We ran r2SCAN on NaTbO2 [I41/amd] and found that its elastic shear modulus is 62.1 GPa, its Young modulus is 156 GPa, its Poisson's coefficient ν is 0.26, its theoretical density is 6.46 g/cm^3, its B is 96.0 GPa and its universal elastic anisotropy index is 0.67.

We ran r2SCAN on Sc4Ni2Ru [R-3m, #166] and found that its imaginary dielectric function ε_2 (interband only) at 3 eV is 12 and its imaginary dielectric function ε_2 (interband only) at 5 eV is 9.3.

We ran r2SCAN on Mn2Pd6B [Fm-3m, #225] and found that its Mn-3d N(E_F) per eV per Mn atom is 0.089, its Pd-4d N(E_F) per eV per Pd atom is 0.090 and its B-2p N(E_F) per eV per B atom is 0.16.

We ran r²SCAN+rVV10 on Ga2PbAt6 [R3, #146] and found that its principal EFG component V_zz at the Pb site is -3.15 ×10²¹ V/m² and its EFG asymmetry (Pb) is 0.00.

We ran r²SCAN+rVV10 on YInSe2 [R3m, #160] and found that its shortest Y–Se bond length is 2.85 Å and its shortest In–Se bond length is 3.23 Å.

When Ag2Ga3 [P-3m1, #164] is calculated with r2SCAN (remark: elastically unstable), the 11 component of the elastic stiffness tensor in Voigt notation is 78.9 GPa, the 12 component of the elastic stiffness tensor in Voigt notation is 82.0 GPa, the 13 component of the elastic stiffness tensor in Voigt notation is 57.7 GPa, the 33 component of the elastic stiffness tensor in Voigt notation is 83.0 GPa, the 44 component of the elastic stiffness tensor in Voigt notation is -2.3 GPa and the 14 component of the elastic stiffness tensor in Voigt notation is -6.1 GPa.

When Sc4Cu3Ga [R-3m, #166] is calculated with r2SCAN, the elastic shear modulus is 43.6 GPa, the Young modulus is 113 GPa, the Poisson's coefficient ν is 0.30, the theoretical density is 5.25 g/cm^3, the B is 93.6 GPa and the universal elastic anisotropy index is 0.83.

We ran r²SCAN+rVV10 on Cs3Tl2I3Br2 [I4/mmm] and found that its shortest Tl–Br bond length is 3.12 Å, its shortest Tl–I bond length is 3.67 Å and its shortest Cs–I bond length is 3.74 Å.

When Na2SiTeO6 [R3, #146] is calculated with r²SCAN + spin-orbit coupling, the spin-orbit-induced spin splitting in the valence band is 3 meV and the conduction band spin-splitting energy is 0.00 meV.

We ran r2SCAN on Mg2Ga6Al [Amm2] and found that its reflectance at 450 nm is 89 %, its reflectance at 550 nm is 89 %, its reflectance at 633 nm is 88 % and its reflectance at 650 nm is 88 %.

When RbBa2IO6 [R-3, #148] is calculated with r2SCAN, the average volume of rubidium atoms by Bader partitioning is 21.8 Å^3, the average volume of barium atoms by Bader partitioning is 25.5 Å^3, the average volume of iodine atoms by Bader partitioning is 8.4 Å^3 and the average volume of oxygen atoms by Bader partitioning is 15.3 Å^3.

We ran r2SCAN on ErMn2Ge2 [I4/mmm] and found that its 11 component of the elastic stiffness tensor in Voigt notation is 153 GPa, its 12 component of the elastic stiffness tensor in Voigt notation is 53.6 GPa, its 13 component of the elastic stiffness tensor in Voigt notation is 52.1 GPa, its 33 component of the elastic stiffness tensor in Voigt notation is 162 GPa, its 44 component of the elastic stiffness tensor in Voigt notation is 47.2 GPa and its 66 component of the elastic stiffness tensor in Voigt notation is 48.5 GPa.

We ran r2SCAN on Cu3ScS3 [R-3, #148] and found that its effective mass of conduction electrons within the a–b plane is 1.3 m₀ and its electron effective mass along the c axis is 0.90 m₀.

When Li2AlF6 [P42/mnm, #136] is calculated with r2SCAN, the μ_0M_s is 0.13 T and the electron spin polarisation at ε_F is -100 %.

We ran r2SCAN on Ti2FePd [P4/mmm, #123] and found that its ħω_p (intraband, unscreened) is 4.20 eV, its lowest principal unscreened plasma frequency is 2.56 eV, its lowest bulk plasmon energy is 12.18 eV, its solar absorptance α_s (opaque) is 41 %, its luminous transmittance T_lum for a 10 nm thin film is 26 % and its width of the photon-energy range with hyperbolic dispersion is 0.00 eV.

When Mg2Ti4O9 [P-3c1, #165] is calculated with r²SCAN+U, the Pugh ratio (K/G) is 2.13, the longitudinal sound velocity is 8.70 km/s, the transverse speed of sound is 4.67 km/s, the mean sound velocity v_m is 5.22 km/s, the Debye temperature is 714 K and the lower limit of lattice thermal conductivity is 2.1 W/(m·K).

When Sc3PtAl3Si2 [P-62m, #189] is calculated with r2SCAN, the 3d orbital population per Sc atom (occupied states) is 1.9, the occupied Sc 3d band center relative to the Fermi level is -2.47 eV, the 5d orbital population per Pt atom (occupied states) is 9.0, the occupied Pt 5d band center relative to the Fermi level is -4.81 eV, the 3p orbital population per Al atom (occupied states) is 2.3 and the occupied Al 3p band center relative to the Fermi level is -4.29 eV.

When PaGeMoO6 [P-31c] is calculated with r²SCAN+U, the largest spin magnetic moment in an atom-centered sphere is 1.82 Bohr magnetons and the min E(other magnetic orders) − min E(altermagnetic orders) is -4.5 meV per magnetic atom.

We ran r2SCAN on ScMgGa2 [Cmcm, #63] and found that its principal EFG component V_zz at the Sc site is 3.34 ×10²¹ V/m², its EFG asymmetry (Sc) is 0.82, its magnitude of the Sc quadrupole coupling constant is 17.8 MHz, its max. NQR freq. (Sc) is 3.53 MHz, its principal EFG component V_zz at the Mg site is -1.05 ×10²¹ V/m² and its EFG asymmetry (Mg) is 0.00.

We ran r2SCAN on Ti2WAu [P4/mmm, #123] and found that its ħω_p (intraband, unscreened) is 4.54 eV, its lowest principal unscreened plasma frequency is 4.03 eV, its lowest bulk plasmon energy is 13.20 eV, its solar absorptance α_s (opaque) is 41 %, its luminous transmittance T_lum for a 10 nm thin film is 16 % and its width of the photon-energy range with hyperbolic dispersion is 0.00 eV.

When C13H12N2O4 [P21, #4] is calculated with r²SCAN+rVV10, the electron DOS effective mass is 6.9 m₀, the effective DOS N_c (T = 300 K) is 4.5e+20 per cm³, the energy difference between the first and second conduction bands is 0.00 eV, the hole effective mass is 9.6 m₀, the DOS effective mass m*_DOS (holes) is 8.7 m₀ and the hole effective density of states (Nv) at 300 K is 6.4e+20 per cm³.

We ran HSE06 on NaSr3MoO6 [C2/c, #15] and found that its calculated min. direct gap is 1.45 eV.

When BaYb(CN2)Cl2 [Cm, #8] is calculated with r²SCAN + spin-orbit coupling, the spin-orbit-induced spin splitting in the valence band is 14 meV and the conduction band spin-splitting energy is 0.00 meV.

When NiAu3Zn [Cmcm, #63] is calculated with r2SCAN, the ħω_p (intraband, unscreened) is 6.58 eV, the lowest principal unscreened plasma frequency is 5.91 eV, the Q_LSP (−ε′/ε″) at 633 nm is 0.37, the solar absorptance α_s (opaque) is 32 %, the luminous transmittance T_lum for a 10 nm thin film is 24 % and the width of the photon-energy range with hyperbolic dispersion is 0.00 eV.

When BaCa4Te5 [C2/m, #12] is calculated with r²SCAN+rVV10, the calculated lowest direct bandgap including spin-orbit interaction is 2.14 eV.

When BaBi(BF4)F6 [Pnma, #62] is calculated with r2SCAN, the electron effective mass along the c axis is 2.3 m₀, the m_e*[100] is 2.5 m₀ and the m_e*[010] is 2.8 m₀.

We ran r2SCAN on CaPbF6 [Fm-3m, #225] and found that its electron effective mass is 1.10 m₀.

We ran r2SCAN on MgTi2In2 [P4/mbm, #127] and found that its 3d orbital population per Ti atom (occupied states) is 3.0, its occupied Ti 3d band center relative to the Fermi level is -1.07 eV, its 5s orbital population per In atom (occupied states) is 1.2, its occupied In 5s band center relative to the Fermi level is -6.01 eV, its 5p orbital population per In atom (occupied states) is 2.7 and its occupied In 5p band center relative to the Fermi level is -2.54 eV.

We ran r2SCAN on Sc2PtB6 [Pbam] and found that its bare plasma frequency ω_pl is 2.26 eV, its rms band velocity at the Fermi level is 2.69 ×10⁵ m/s, its bulk resistivity × electron mean free path is 27.9 ×10⁻¹⁶ Ω m², its smallest intraband plasma frequency is 2.03 eV, its maximum Drude plasma frequency is 2.56 eV and its ρλ product along the best axis is 21.9 ×10⁻¹⁶ Ω m².

When Ni2Pt6Sn [C2/m, #12] is calculated with r2SCAN, the total magnetic moment per atom is 0.00 Bohr magnetons per atom.

When K2CeI6 [R-3, #148] is calculated with r²SCAN+rVV10, the volume per atom is 43.8 Å³ per atom.

When C12H9ClN2O2Ru [P-1, #2] is calculated with r²SCAN+rVV10, the shortest H–C bond length is 1.08 Å, the shortest C–O bond length is 1.15 Å, the shortest N–C bond length is 1.34 Å, the shortest H–Ru bond length is 1.59 Å and the shortest Ru–Cl bond length is 2.54 Å.